First-principles data

Task: estimate the r2SCAN meta-GGA result for a Ni$_\text{Cu}$ center in BiCuOTe (P4/nmm, tetragonal) (1 out of 8).
Answer: DOS within ~0.4 eV of E$_F$ 0.202 states/eV per atom